| Formula | Space group | System | Functional | Remark | Result |
|---|---|---|---|---|---|
| rhombohedral intermetallic MgSc2Pd4Sn | R-3m | - | DFT (PBEsol) | - | N(E) within ~0.2 eV of EF 0.396 states/eV per atom; G_VRH 42.62 GPa; Young's modulus (Voigt–Reuss–Hill average) 115.1 GPa; stiffness matrix element C11 202.8 GPa; stiffness matrix element C12 95.10 GPa; stiffness matrix element C13 87.26 GPa |
| cubic intermetallic Co3Ni (1 1 1) surface | Pm-3m | 6.0 Å thick layer | DFT-LDA | doubtful | N(E) within ~0.2 eV of EF 1.341 states/eV per atom; spin polarisation near the Fermi level -62.76 % |
| intermetallic Pd2InAl | - | (110)-oriented film, slab thickness of about 9 Å | hybrid DFT (HSE06) | - | N(E) within ~0.2 eV of EF 0.280 states/eV per atom |
| MgZrSb | I4/mmm | (001) surface, 22.1 Å film | r2SCAN+SOC | - | N(E) within ~0.2 eV of EF 0.493 states/eV per atom |
| Pd2NiF8 | C2/m | (100) surface, 8.9 Å film | SOGGA | not the ground state | N(E) within ~0.2 eV of EF 0.538 states/eV per atom; maximum local spin moment 0.939 μ_B |
| Ta5Mo2 | C2/m | - | optB88-vdW | - | N(E) within ~0.2 eV of EF 0.888 states/eV per atom |
| trigonal intermetallic PdAg5Sn2 (11-20) surface | P3m1 | 6.1 Å thick layer | DFT (PBEsol) | - | N(E) within ~0.2 eV of EF 0.323 states/eV per atom |
| tetragonal neodymium nickel phosphide (NdNi2P2) | I4/mmm | - | HSEsol | - | N(E) within ~0.2 eV of EF 0.226 states/eV per atom; spin polarisation near the Fermi level -3.79 %; maximum local spin moment 3.005 μ_B |
| tetragonal ScCo2BSi | I4mm | - | GAM | - | N(E) within ~0.2 eV of EF 0.413 states/eV per atom |
| SrCuGaSi2 | I-4m2 | (100) surface, 4.3 Å film | DFT (r2SCAN) | doubtful | N(E) within ~0.2 eV of EF 0.619 states/eV per atom |
| Fe2CoNi3 | Cmmm | (100) surface, 6.9 Å film | hybrid DFT (HSE06) | - | N(E) within ~0.2 eV of EF 0.258 states/eV per atom; maximum local spin moment 3.390 μ_B |
| rhombohedral intermetallic CoPdNi3 (11-20) surface | R3m | 7.6 Å thick layer | DFT-LDA | - | N(E) within ~0.2 eV of EF 1.548 states/eV per atom; spin polarisation near the Fermi level -76.24 %; maximum local spin moment 1.909 μ_B |
| intermetallic Y3Ag8 | - | (001)-oriented film, roughly 11 Å in thickness, a {210} face of the cubic parent, outermost silver substituted with gold | hybrid DFT (HSE06) | - | N(E) within ~0.2 eV of EF 0.454 states/eV per atom |
| intermetallic La3PdZn | - | (110)-oriented film, thickness ≈ 10 Å, indices referred to the ordered cell, Ce substituted for the outermost La | DFT (PBEsol) | - | N(E) within ~0.2 eV of EF 1.464 states/eV per atom; spin polarisation near the Fermi level 19.47 %; maximum local spin moment 0.341 μ_B |
| orthorhombic intermetallic Ba2AuCu (0 1 0) surface | Amm2 | 6.8 Å thick layer | AM05 | doubtful | N(E) within ~0.2 eV of EF 0.750 states/eV per atom |
| orthorhombic chromium carbide (Cr3C2) | Cmcm | (1 1 0) facet, 10.7 Å thick layer | DFT (PBEsol) | - | N(E) within ~0.2 eV of EF 0.857 states/eV per atom |
| hexagonal Nb4AlSiC2 (11-20) surface | P-6m2 | 4.7 Å thick layer | HISS | - | N(E) within ~0.2 eV of EF 0.289 states/eV per atom |
| tetragonal intermetallic ZrTiPdIn (1 1 0) surface | P4mm | 8.5 Å thick layer | DFT (r2SCAN) | - | N(E) within ~0.2 eV of EF 1.026 states/eV per atom |
| GdHg | - | (110) film, about 13 Å thick, with La for the outermost Gd | DFT (r2SCAN) | - | N(E) within ~0.2 eV of EF 0.851 states/eV per atom; spin polarisation near the Fermi level 8.21 %; maximum local spin moment 7.461 μ_B |
| hexagonal intermetallic Mg3Ga (11-20) surface | P-6m2 | 4.8 Å thick layer | DFT-LDA | - | N(E) within ~0.2 eV of EF 0.476 states/eV per atom |
| tetragonal intermetallic Fe4Pd4Ni | I4/mmm | - | hybrid DFT (HSE06) | - | N(E) within ~0.2 eV of EF 0.276 states/eV per atom; spin polarisation near the Fermi level -22.07 %; maximum local spin moment 3.373 μ_B |
| hexagonal intermetallic Y3PtIn5 (10-10) surface | P-62m | 6.4 Å thick layer | hybrid DFT (HSE06) | doubtful | N(E) within ~0.2 eV of EF 0.671 states/eV per atom |
| AuAsTe | C2/m | (100) surface, 11.9 Å film | optB86b-vdW | doubtful | N(E) within ~0.2 eV of EF 0.416 states/eV per atom |
| cubic intermetallic MnNi2Zn | Fm-3m | - | DFT (PBEsol) | - | N(E) within ~0.2 eV of EF 0.673 states/eV per atom; avg. Fermi velocity vF 3.961 10⁵ m/s; spin polarisation near the Fermi level -36.63 %; maximum local spin moment 3.258 μ_B |